crystal, symmetry, system, theory, remark, highest optical phonon frequency at Γ [cm⁻¹]
In2 O6 Zn3, No. 160, +1.5% isotropic strain within the (0001) plane, HSE06, without LO-TO splitting, 665
Co3 Ni1 Rh2 Ti2, No. 69, "ε = +2.4% along [001], all other strain components zero", r²SCAN, without LO-TO splitting, 275
S1 Se2 Zn3, No. 36, -, PBEsol, without LO-TO splitting, 313
Ag2GaBO4, I-4, -0.75% biaxial strain in the (001) plane, PBEsol, without LO-TO splitting, 859
C3 Ge1 Si4, No. 121, uniaxially strained by +0.5% along [110], PBEsol, without LO-TO splitting, 734
In1 Lu1 Mg2 Y2, No. 164, -1.5% isotropic strain within the (0001) plane, r²SCAN, without LO-TO splitting, 240
Ca2MgH6, P-3m1, -, PBEsol+D3(BJ), without LO-TO splitting, 1412
As1 Ba1, No. 187, -, PET-OMAD-S (machine-learned potential), without LO-TO splitting, 172
Hg2 S2 Te3 Zn3, No. 160, -, PET-MAD-S 1.6 (machine-learned potential), without LO-TO splitting, 304
Be2 Cd1 S1 Se2, No. 36, cell parameters taken from Be2ZnSSe2, HSE06, without LO-TO splitting, 595
Hf1 Ir1 Mo1 Zr1, No. 216, -, PBEsol, without LO-TO splitting, 201
Nb5 V2, No. 166, -, PBEsol, without LO-TO splitting, 225